Crystal; Case; Theory; Remark; Initial-state oxygen 1s core-electron binding energy minus its mean value in the film without defects [eV]; O 1s BE shift (initial state only, same atom, defective minus pristine) [eV]
amorphous In-Ga-Zn oxide (In:Ga:Zn = 3:2:1); "O atom (bonded to 2 In, 1 Ga and 1 Zn; to 1 In, 1 Ga and 1 Zn without the defect; 3.53 Å from the defect) at an O vacancy (charge 0; the missing O was bonded to 1 In, 1 Ga and 1 Zn; nearest metals Zn at 1.6 Å, Ga at 1.6 Å, In at 2.2 Å, Ga at 3.2 Å and Ga at 3.7 Å)"; r²SCAN; "not checked against measurements; a learned potential made the glass; with the core hole its sign may differ"; 0.46; 0.07
a-GaZnO (Ga:Zn = 1:1); "O atom (bonded to 2 Ga and 1 Zn; 2.98 Å from the defect) at an O vacancy holding one H (charge +1; as H on metal; the missing O was bonded to 1 Ga and 2 Zn; nearest metals Zn at 1.6 Å, Zn at 1.9 Å, Ga at 2.8 Å, Ga at 3.2 Å and Ga at 3.4 Å)"; r²SCAN; "not checked against measurements; a learned potential made the glass; includes a lasting rearrangement of the glass; without the cell's charged background, about 0.2 eV higher per unit of positive charge; with the core hole its sign may differ"; -0.36; -0.07